* WSnS2Te2 (No. 5): PBEsol electron effective mass 0.75 m_e
* MgAl2Se4 (No. 121): PBEsol electron effective mass 0.18 m_e
* Ca3SSe2 (No. 71): TASK (remark: doubtful) electron effective mass 0.43 m_e
* CsRbBr2F2 (No. 107): PBEsol electron effective mass 1.13 m_e